{"compound": "CoRu5Sn6", "space_group": "C2/m", "method": "AM05", "density of states within about 0.4 eV of the Fermi level [states/eV per atom]": 1.088, "spin polarisation near the Fermi level [%]": -25.33, "largest spin moment on one atom [μB]": 1.396}
{"compound": "tetragonal YHfSb", "space_group": "P4/nmm", "method": "WC", "elastic constant C33 [GPa]": 170.4, "elastic constant C44 [GPa]": 43.65, "Poisson's ratio (Hill average)": 0.300, "longitudinal speed of sound in a polycrystal [km/s]": 4.165, "transverse speed of sound in a polycrystal [km/s]": 2.224, "elastic Debye temperature [K]": 255.2}